GGA-PBEsol predicts that Nb3VC2 (#156) has a calculated E_gap (HOMO-LUMO) of 0.000 eV.